Computed values

formula & symmetry & case & method & remark & result \\
\hline
HfZr2SnSe8 & P-3m1, #164 & Pb replacing Sn, 1 out of 4 & rVV10 & - & substitutional energy 1.0 eV \\
HfGeS(100) surface & P4/nmm, #129 & 7.2 Å slab & DFT-HSE06 & doubtful & theoretical energy band gap 0.5 eV \\
MnGaGe & P4/nmm, #129 & Sb replacing Ge, 1 out of 8 & DFT-PBEsol & doubtful & net spin magnetic moment per cell 12.54 Bohr magnetons \\
LaBi2O4I & P4/mmm & neutral Xe interstitial, 32-atom cell, from the pure elements & rVV10 & doubtful: it includes the strain energy of another functional's geometry & formation enthalpy 6.9 eV \\